DFT results

V_O complex with 2 N replacing 2 neighboring O, near the a-HfO2/a-In3GaZn2O8 interface, 0.1 Å into the amorphous HfO2 from interface 1 by r2SCAN (remark: one site in one model; shallow levels aren't counted; involves a charge at which two N have bonded as N2 or its anion; the defect moves or rebonds away from this site; includes a wider rearrangement of the stack) → energetically favored charge state with the Fermi level at the top of the valence band of amorphous In3GaZn2O8 5 e